r2SCAN+rVV10//rev-vdW-DF2 predicts that adsorbed CH₃OH → adsorbed CH₂OH + adsorbed H on Ru(101̄5) bearing 1.2 adsorbed chd per nm² (1.69 nm² cell, chd: 1,3-cyclohexadiene) (remark: the same calculation in rev-vdW-DF2 missed its lab check on clean surfaces' barriers; any barrier to entering the layer is left out) has an apparent activation energy relative to the gas-phase reactant of -0.49 eV.